Computed values

We ran r2SCAN on the GeS₄Zn₂ (211) surface (I4̄2m) and found that its surface energy is 0.5 J/m2.

When the (101) surface of YCo9Si4 (I4/mcm) is calculated with r2SCAN, the surface energy is 2.3 J/m2.

We ran r2SCAN+rVV10 on the (-111) surface of Tl2GeSe3 (P-1) and found that its surface energy is 0.2 J/m2.

We ran r2SCAN on the (112) surface of TiNb7Ga24 (P4/mmm) and found that its surface energy is 1.6 J/m2.

We ran r2SCAN on the (102) surface of DyTaN2 (Pnma) and found that its surface energy is 2.2 J/m2.

We ran r2SCAN on the Ga₇La₃Pd₄ (100) surface (C2/m) and found that its surface energy is 1.1 J/m2.

When the BiOS (111) surface (Cmce) is calculated with r2SCAN+rVV10, the surface energy is 0.6 J/m2.

We ran r2SCAN+rVV10 on the Ca₅O₆Zn (101̄) surface (C2/m) and found that its surface energy is 0.9 J/m2.

When the (10-1) surface of Mg15CdTe8S8 (C2) is calculated with r2SCAN, the surface energy is 0.7 J/m2.

We ran r2SCAN on the CoFe₈ (310) surface (I4/mmm) and found that its surface energy is 2.6 J/m2.

We ran r2SCAN on the CaPtZn₂ (110) surface (Pnma) and found that its surface energy is 1.0 J/m2.

When the (100) surface of Li (Fm-3m) is calculated with r2SCAN, the surface energy is 0.5 J/m2.

We ran r2SCAN on the (10-12) surface of Mg7Zn4GeO12 (P3m1) (remark: may be polar) and found that its surface energy is 1.0 J/m2.

When the B₂FeO₄ (100) surface (C2/c) is calculated with r2SCAN, the surface energy is 0.4 J/m2.

We ran r2SCAN on the C₂CoEr (100) surface (Amm2) (no spin) and found that its surface energy is 2.0 J/m2.

When the BMoNb (130) surface (Cmcm) is calculated with r2SCAN, the surface energy is 3.5 J/m2.

When the AlAs₈Ga₇ (100) surface (F4̄3m) is calculated with r2SCAN, the surface energy is 1.0 J/m2.

We ran r2SCAN on the (130) surface of Fe5Co (Cmmm) and found that its surface energy is 2.6 J/m2.

We ran r2SCAN on the HgMgSc₂ (110) surface (Fm3̄m) and found that its surface energy is 1.1 J/m2.

We ran r2SCAN on the HfN₅Ti₅ (010) surface (C2/m) and found that its surface energy is 1.6 J/m2.

When the CW₂ (111) surface (Pbcn) is calculated with PBEsol, the surface energy is 3.1 J/m2.

We ran r2SCAN on the BGe₃Hf₅ (213̄0) surface (P6₃/mcm) and found that its surface energy is 1.9 J/m2.

When the Hf₅N₅Zr (101) surface (C2/m) is calculated with r2SCAN, the surface energy is 1.7 J/m2.

When the (107) surface of MoSi2-type Ti2Pd (I4/mmm) is calculated with r2SCAN, the surface energy is 2.1 J/m2.

When the Bi₂₄RhS₄₈Sb₇ (111) surface (P1) is calculated with r2SCAN+rVV10, the surface energy is 0.3 J/m2.

When the C₃Cr₂Nb₂ (001) surface (C2/m) is calculated with r2SCAN+rVV10, the surface energy is 2.4 J/m2.

When the NiTe₂Zr (010) surface (Cmce) (no spin) is calculated with r2SCAN+rVV10, the surface energy is 0.2 J/m2.

When the AuCdSm (112̄1) surface (P6̄2m) is calculated with r2SCAN, the surface energy is 1.0 J/m2.

We ran r2SCAN on the Ba₃Ga₅ (0001) surface (P6₃/mmc) and found that its surface energy is 0.5 J/m2.

When the CuF₆Pa (011̄2) surface (R3̄) is calculated with r2SCAN+rVV10 (remark: may be polar), the surface energy is 0.7 J/m2.

We ran r2SCAN+rVV10 on the (100) surface of diaspore (AlO(OH)) (Pnma) and found that its surface energy is 1.0 J/m2. In the lab, AlO(OH) (boehmite, Cmcm) shows a mean surface energy of 0.5 J/m².

We ran r2SCAN on the orthorhombic perovskite LaO₃Sc (101) surface and found that its surface energy is 1.4 J/m2.